Simulation summary

Ga2NAs (P3m1), -0.5% biaxial strain in the (10-10) plane
functional: SCAN
density of electronic states g(E) within roughly 0.2 eV on either side of the Fermi level: 0.130 states/eV per atom

BiSbTe<sub>3</sub> (R3m)
functional: DFT (LDA)
remark: doubtful
density of electronic states g(E) within roughly 0.2 eV on either side of the Fermi level: 0.272 states/eV per atom